[SevenNet-l3i5 (machine-learned potential)] HfN₃TiZr (P3m1, trigonal): bulk modulus = 255 GPa
[optB88-vdW] face-centered cubic Pd: bulk modulus = 175 GPa [experiment: bulk modulus = 176 GPa (cast)]